When hexagonal CaPbSr [P6₃/mmc, no. 194] is calculated with r2SCAN, the quasi-static Q_LSPR (−ε1/ε2) at 300 nm is 0.48, the optical reflectivity at a wavelength of 300 nm is 46 %, the daylight transmittance at a film thickness of 10 nm is 17 % and the ΔR between polarizations at 300 nm is 6 points.

We ran r2SCAN on monoclinic Sb₂Ta [C2/m, no. 12] and found that its quasi-static Q_LSPR (−ε1/ε2) at 300 nm is 0.04, its optical reflectivity at a wavelength of 300 nm is 55 %, its daylight transmittance at a film thickness of 10 nm is 20 % and its ΔR between polarizations at 300 nm is 9 points.

When tetragonal LiSbSn [P4/nmm, no. 129] is calculated with r2SCAN, the quasi-static Q_LSPR (−ε1/ε2) at 300 nm is 0.64, the optical reflectivity at a wavelength of 300 nm is 49 % and the daylight transmittance at a film thickness of 10 nm is 17 %.

We ran r2SCAN on orthorhombic CaMgSn [Pnma, no. 62] and found that its quasi-static Q_LSPR (−ε1/ε2) at 300 nm is 0.62, its optical reflectivity at a wavelength of 300 nm is 54 %, its daylight transmittance at a film thickness of 10 nm is 12 % and its ΔR between polarizations at 300 nm is 8 points.

We ran r2SCAN+rVV10 on SrHg2Cd2 [I4/mmm] and found that its quasi-static Q_LSPR (−ε1/ε2) at 300 nm is 0.78.